crystal; space group; theory; DOS near E_F (about ±0.2 eV) [states/eV per atom]; average Fermi velocity [10⁵ m/s]
AlB2-type VB2; P6/mmm; PBEsol; 0.396; 5.007